Calculated properties

An O atom (bonded to 1 In, 1 Ga and 1 Zn; 3.18 Å from the defect) at interstitial H (charge -1; as H on metal; nearest metals Zn at 1.6 Å, In at 1.9 Å, Zn at 2.6 Å, Ga at 3.0 Å and In at 3.3 Å) in amorphous InGaZnO4 was studied in HSE06 on r2SCAN geometries (remark: such values missed their lab check; a learned potential made the glass; usually not the lowest form at this charge), where its quadrupole coupling C_Q of ¹⁷O equals 5.26 MHz.